Calculated properties

SOGGA run on Mg2WAu3 in No. 123 finished: volume = 16.5 Å³ per atom
r²SCAN+SOC run on VHfWC3 in No. 164 finished: formation energy = -0.49 eV per atom